Formula  Symmetry  Functional  Remark  Result
Li-Y-Mg compound LiY<sub>4</sub>Mg<sub>3</sub>  #166  DFT-r2SCAN  the magnetic order is undecided  magnetization M 0.13 μB/atom
ordered Hf<sub>0.25</sub>Ti<sub>0.75</sub>C(201) slab  #65  DFT-r2SCAN  -  workfunction 4.43 eV
manganese iron silicide (Mn<sub>3</sub>Fe<sub>2</sub>Si<sub>3</sub>)  #193  DFT-r2SCAN  -  modulus of rigidity (G) 90 GPa; Young's modulus E 228 GPa
potassium gadolinium oxide (KGdO<sub>2</sub>)  #166  DFT-r2SCAN  -  maximum on-site magnetic moment 6.86 μ_B; magnetic polarization J 0.00 T; energy of the lowest non-ferromagnetic order relative to the ferromagnetic state -4 meV per magnetic atom